First-principles data

A vacancy on the As sublattice (V_As) in MgGeAs2 (I-42d, tetragonal) was studied in r2SCAN with HSE06 band edges, where its zero-phonon line energy E_ZPL for capture of an electron by the defect with charge 0 equals 0.95 eV, its reorganisation energy λ for electron capture by a centre of charge 0 equals 0.17 eV, its avg. phonon energy (e⁻ capture at q = 0) equals 23 meV, its lower bound on the electron–phonon coupling strength (Huang–Rhys S) for electron capture at defect charge 0 equals 7.6, its configuration-coordinate crossing-point barrier for electron capture by the 0 charge state equals 0.87 eV and its luminescence peak if a centre of charge 0 captures an electron radiatively equals 0.78 eV.